{"formula": "trigonal CoNi4Al5", "sg": "No. 156", "case": "-1.2% (0001) biaxial strain", "xc": "MACE-MPA-0 (machine-learned potential)", "energy relative to the unstrained cell [meV/atom]": 2.796, "mean in-plane stress, positive in tension [GPa]": -2.987}
{"formula": "HfSnSSe3", "case": "2D slab, same cell size and shape as TiSnSSe3", "xc": "DFT (PBEsol)", "density of states within about 0.2 eV of the Fermi level [states/eV per atom]": 0.180}
{"formula": "tetragonal silver antimony sulfide", "sg": "No. 141", "xc": "DFT (PBEsol)", "energy of formation [eV/atom]": -0.2, "experiment": "AgSbS2 (phase not stated): formation enthalpy -103 kJ/mol, or -0.267 eV/atom (298 K, EMF)"}
{"formula": "RbClF", "sg": "I4/mmm", "xc": "DFT (PBEsol)", "remark": "without LO-TO splitting", "top optical phonon [cm-1]": 424}
{"formula": "orthorhombic Sc6Ru3Au2", "sg": "No. 71", "xc": "r2SCAN meta-GGA", "energy of formation [eV/atom]": -0.6}
{"formula": "monoclinic BaHo2Ni2O7", "sg": "No. 12", "xc": "PBE+U", "energy of formation [eV/atom]": -2.6}
{"formula": "ilmenite-type CuVO3", "sg": "R-3", "xc": "HSE06 hybrid DFT", "lattice constant a [Å]": 4.937, "lattice constant c [Å]": 14.50, "density [g/cm³]": 5.289, "mean distance to the nearest neighbour [Å]": 1.804}
{"formula": "trigonal PbTiAs2O8", "sg": "No. 147", "xc": "DD-RSH-CAM", "onset of strong absorption (10 per μm) [eV]": 5.712, "reflectance at 589 nm [%]": 11.11, "refractive index at 589 nm": 2.000, "extinction coefficient at 589 nm": 0.000, "refractive index at 193 nm": 2.830, "extinction coefficient at 193 nm": 0.483}
{"formula": "tetragonal Pb2SnHf3O9", "sg": "No. 123", "xc": "DFT (PBEsol)", "energy of formation [eV/atom]": -2.6}
{"formula": "rhombohedral HgPbSeTe", "sg": "No. 160", "xc": "vdW-DF-cx", "volume [Å³/atom]": 37}
{"formula": "rhombohedral Ta2WCo9", "sg": "No. 160", "case": "+0.5% (10-10) biaxial strain", "xc": "EAM (force field)", "energy relative to the unstrained cell [meV/atom]": 0.403, "mean in-plane stress, positive in tension [GPa]": 1.087}
{"formula": "rhombohedral Hg4SnSe2Te3", "sg": "No. 166", "xc": "DFT (PBEsol)", "energy of formation [eV/atom]": -0.2}